First-principles data

Calculations on Pb₄GeSeTe₄ (R3m) (+0.8% biaxial strain in the (0001) plane) with GFN1-xTB (tight binding) yield a mean atomic volume of 28.8 Å3/atom.